We ran r2SCAN meta-GGA on OsRuFe<sub>2</sub>P<sub>8</sub> (No. 12) (under uniaxial strain of +1% in the [001] direction) and found that its softest optical mode frequency at q = 0 (negative if unstable) is 126.7 cm⁻¹.
When Cd<sub>3</sub>Hg<sub>2</sub>Se<sub>5</sub> (No. 119) (under uniaxial strain of -2% in the [100] direction) is calculated with r2SCAN meta-GGA, the strain energy E<sub>s</sub> is 1.548 meV atom⁻¹ and the uniaxial stress (tension positive) is -0.850 GPa.